crystal & space group & system & functional & remark & result \\
\hline
FeSi4 & Fmmm & - & HSE12 & - & density of states within about 0.4 eV of the Fermi energy 0.225 states/eV per atom \\
intermetallic Ba$_{4}$ZnCd & Cmmm & - & LDA (VWN) & - & density of states within about 0.4 eV of the Fermi energy 1.046 states/eV per atom \\
LaAlGe (lanthanum aluminum germanide) & I4$_{1}$md & - & r²SCAN & - & density of states within about 0.4 eV of the Fermi energy 0.271 states/eV per atom \\
Ga$_{6}$AsP$_{2}$Sb$_{3}$ & C2/m & on the lattice of In6AsP2Sb3 & PBEsol+D3(BJ) & - & density of states within about 0.4 eV of the Fermi energy 0.447 states/eV per atom \\
Ba$_{2}$Zn$_{4}$BiP$_{3}$ (barium zinc bismuth phosphide) & C222 & - & r²SCAN+SOC & - & density of states within about 0.4 eV of the Fermi energy 0.308 states/eV per atom \\
intermetallic Ca$_{7}$Be & P$\bar{6}$m2 & - & mBEEF & - & density of states within about 0.4 eV of the Fermi energy 1.103 states/eV per atom \\
intermetallic Ta$_{2}$Nb$_{3}$W & Cm & - & HSE & - & density of states within about 0.4 eV of the Fermi energy 0.984 states/eV per atom; maximum zone-centre phonon frequency ω$_{max}$ of the modelled cell 210.3 cm-1 \\
In2AlN2P & P3m1 & - & GGA-PBEsol & - & density of states within about 0.4 eV of the Fermi energy 0.069 states/eV per atom; G$_{H}$ 40.41 GPa; E$_{VRH}$ 108.1 GPa; elastic tensor component C$_{11}$ 164.9 GPa; elastic tensor component C$_{12}$ 81.09 GPa; elastic tensor component C$_{13}$ 73.55 GPa \\
intermetallic W$_{2}$Ga & Fmmm & - & r²SCAN & doubtful: the average over energy may be far from the value at the Fermi level itself, and can even change the other way & density of states within about 0.4 eV of the Fermi energy 0.624 states/eV per atom \\
intermetallic Ta$_{3}$Pd$_{2}$ & I4/mmm & - & r²SCAN & - & density of states within about 0.4 eV of the Fermi energy 0.691 states/eV per atom \\
TiTa$_{2}$W$_{3}$N$_{6}$ (titanium tantalum tungsten nitride) & P3m1 & - & HSE & - & density of states within about 0.4 eV of the Fermi energy 0.271 states/eV per atom \\
Mo$_{6}$RuAlC$_{4}$ (molybdenum ruthenium aluminum carbide) & P$\bar{6}$m2 & - & HSE & - & density of states within about 0.4 eV of the Fermi energy 0.521 states/eV per atom \\
intermetallic Sc$_{4}$HfTiIn$_{6}$ & I4/mmm & +2.25% biaxial strain in the (001) plane & optB86b-vdW & - & density of states within about 0.4 eV of the Fermi energy 0.922 states/eV per atom; maximum spin magnetic moment on a single atom 0.000 μB \\
ZrMo$_{3}$S$_{4}$Se$_{2}$Te$_{2}$ & P1 & - & MS0 & - & density of states within about 0.4 eV of the Fermi energy 0.559 states/eV per atom \\
SrLa$_{2}$InN (strontium lanthanum indium nitride) & P4/mmm & - & LDA & - & density of states within about 0.4 eV of the Fermi energy 0.644 states/eV per atom \\
InSnSb & P3m1 & - & r²SCAN & - & density of states within about 0.4 eV of the Fermi energy 0.356 states/eV per atom \\